Calculated properties

Task: estimate the DFT-r2SCAN result for the (001) face of Sr-Ga-Al compound Sr3Ga3Al (space group C2/m) (SrGa-terminated, with SrGa and Sr beneath).
Answer: displacement of surface strontium atoms away from the middle of the slab 0.14 Å and displacement of surface gallium atoms away from the middle of the slab -0.27 Å

Q: What does DFT-r2SCAN give for the (10-10) face of hexagonal Ni3N (Ni2N-terminated, with 2 Ni beneath)?
A: The displacement of surface nickel atoms away from the middle of the slab is -0.17 Å and the displacement of surface nitrogen atoms away from the middle of the slab is -0.07 Å.

Q: What does DFT-r2SCAN give for the (101) surface of Ag2CuSbS4 (space group I-42m) (ending in half a plane of Cu over S)?
A: The displacement of surface copper atoms away from the middle of the slab is -1.05 Å.

Q: What does DFT-r2SCAN give for the (100) face of InF2 (indium fluoride) (space group C2/c) (terminated by a half-occupied layer of In, with F beneath)?
A: The displacement of surface indium atoms away from the middle of the slab is -0.28 Å.

Q: What does DFT-r2SCAN give for the (100) face of bcc Mo (terminated by a half-occupied layer of Mo, with Mo beneath)?
A: The displacement of surface molybdenum atoms away from the middle of the slab is -0.28 Å.

Task: estimate the DFT-r2SCAN result for the (100) face of InTaF6 (indium tantalum fluoride) (space group Fm-3m) (F-terminated, with InTaF4 beneath).
Answer: displacement of surface fluorine atoms away from the middle of the slab -0.30 Å

Q: What does r2SCAN+rVV10 give for the (100) face of Ba2BiAlS5 (barium bismuth aluminum sulfide) (space group Pnma) (S-terminated, with Bi beneath)?
A: The displacement of surface sulfur atoms away from the middle of the slab is -0.23 Å.

Q: What does DFT-r2SCAN give for the (100) face of Zn5TeSe4 (space group I-4m2) (Zn5TeSe4-terminated, with Zn5TeSe4 beneath)?
A: The displacement of surface tellurium atoms away from the middle of the slab is 0.34 Å and the displacement of surface selenium atoms away from the middle of the slab is 0.10 Å.

Q: What does DFT-r2SCAN give for the (110) surface of KTi2H2F11 (space group P-1) (ending in F (out of 3 F) over H, F, 2 F (out of 3 F) and K)?
A: The displacement of surface fluorine atoms away from the middle of the slab is 0.00 Å.

Q: What does r2SCAN+U give for the (11-1) face of Fe(SO4)F (space group C2/c) (O-terminated, with S, O and 2 O beneath)?
A: The displacement of surface oxygen atoms away from the middle of the slab is 0.02 Å.

Task: estimate the DFT-r2SCAN result for the (121) face of W-Ni compound WNi4 (space group I4/m) (WNi4-terminated, with WNi4 beneath).
Answer: displacement of surface nickel atoms away from the middle of the slab -0.02 Å and displacement of surface tungsten atoms away from the middle of the slab -0.12 Å

Task: estimate the DFT-r2SCAN result for the (010) surface of Cu3Si (space group Pmmn) (ending in half a plane of Cu over CuSi).
Answer: displacement of surface copper atoms away from the middle of the slab -0.21 Å

Q: What does DFT-r2SCAN give for the (210) surface of Pd2Al (space group Pnma) (ending in PdAl over Pd)?
A: The displacement of surface aluminum atoms away from the middle of the slab is -0.14 Å and the displacement of surface palladium atoms away from the middle of the slab is -0.08 Å.

Q: What does DFT-r2SCAN give for the (001) face of Sc4SiS2 (space group Cmcm) (terminated by a half-occupied layer of Sc, with S, Sc and ScSi beneath)?
A: The displacement of surface scandium atoms away from the middle of the slab is -0.61 Å.

Q: What does DFT-r2SCAN give for the (101) face of Tb-Al compound Tb3Al2 (space group P4_2/mnm) (Tb-terminated, with Al beneath)?
A: The displacement of surface terbium atoms away from the middle of the slab is -0.10 Å.

Task: estimate the r2SCAN+rVV10 result for the (10-11) face of Sn-Bi compound SnBi3 (space group R-3m) (terminated by 2 Bi, with SnBi beneath).
Answer: displacement of surface bismuth atoms away from the middle of the slab -0.05 Å

Q: What does r2SCAN+rVV10 give for the (10-10) face of Ba4Cr2US9 (barium chromium uranium sulfide) (space group P321) (S-terminated, with a half-occupied layer of S and Ba beneath)?
A: The displacement of surface sulfur atoms away from the middle of the slab is -0.34 Å.

Task: estimate the DFT-r2SCAN result for the (110) face of tetragonal LaC2 (LaC2-terminated, with LaC2 beneath).
Answer: displacement of surface lanthanum atoms away from the middle of the slab -0.14 Å and displacement of surface carbon atoms away from the middle of the slab 0.03 Å

Q: What does r2SCAN+U give for the (101) face of MgFeCrO4 (magnesium iron chromium oxide) (space group Imma) (terminated by a half-occupied layer of Fe, with Mg beneath)?
A: The displacement of surface iron atoms away from the middle of the slab is -0.19 Å.

Q: What does r2SCAN+rVV10 give for the (110) face of CsP7 (cesium phosphide) (space group Pbcm) (terminated by 2 Cs, with P beneath)?
A: The displacement of surface cesium atoms away from the middle of the slab is -0.34 Å.

Q: What does r2SCAN+U give for the (110) face of alpha-FeSO4 (O-terminated, with S and 2 O beneath)?
A: The displacement of surface oxygen atoms away from the middle of the slab is -0.05 Å.

Q: What does DFT-r2SCAN give for the (10-12) surface of AgZnScF6 (space group P-31c) (ending in 2 F over 2 F and ZnSc)?
A: The displacement of surface fluorine atoms away from the middle of the slab is -0.08 Å.

Task: estimate the DFT-r2SCAN result for the (100) face of MgIr2O6 (magnesium iridium oxide) (space group P4_2/mnm) (terminated by 3 O, with MgIr2 beneath).
Answer: displacement of surface oxygen atoms away from the middle of the slab 0.14 Å

Q: What does DFT-r2SCAN give for the (01-12) face of GaAlO3 (gallium aluminum oxide) (space group R32) (terminated by 2 O, with GaAl beneath)?
A: The displacement of surface oxygen atoms away from the middle of the slab is -0.05 Å.

Task: estimate the DFT-r2SCAN result for the (0001) surface of B13C2 (space group R-3m) (ending in 3 B over C).
Answer: displacement of surface boron atoms away from the middle of the slab -0.27 Å

Task: estimate the DFT-r2SCAN result for the (100) surface of BaP2O6 (space group P21/c) (ending in O over O and Ba).
Answer: displacement of surface oxygen atoms away from the middle of the slab -0.03 Å

Task: estimate the DFT-r2SCAN result for the (10-10) face of layered LiNbO2 (terminated by Nb (out of NbO2), with 2 O (out of NbO2) and 2 Li beneath).
Answer: displacement of surface niobium atoms away from the middle of the slab -0.11 Å

Task: estimate the DFT-r2SCAN result for the (100) face of Y4Si3 (yttrium silicide) (space group I-43d) (terminated by a half-occupied layer of Si, with 2 Y beneath).
Answer: displacement of surface silicon atoms away from the middle of the slab -0.19 Å

Task: estimate the DFT-r2SCAN result for the (100) surface of KPrF4 (space group Pnma) (ending in half a plane of F over 2 F and F).
Answer: displacement of surface fluorine atoms away from the middle of the slab -0.17 Å

Q: What does DFT-r2SCAN give for the (001) surface of Ta3W (space group Cmcm) (ending in Ta3W over Ta3W)?
A: The displacement of surface tantalum atoms away from the middle of the slab is -0.06 Å and the displacement of surface tungsten atoms away from the middle of the slab is -0.15 Å.

Q: What does r2SCAN+U give for the (011) face of Cs2CrH4F10 (space group P2_1/c) (terminated by HF (out of CsH2F), with HF2, CsH (out of CsH2F) and F beneath)?
A: The displacement of surface fluorine atoms away from the middle of the slab is -0.34 Å and the displacement of surface hydrogen atoms away from the middle of the slab is -1.07 Å.

Task: estimate the DFT-r2SCAN result for the (010) face of La2AgP2O (space group C2/m) (La2AgP2O-terminated, with La2AgP2O beneath).
Answer: displacement of surface oxygen atoms away from the middle of the slab -0.10 Å and displacement of surface silver atoms away from the middle of the slab 0.74 Å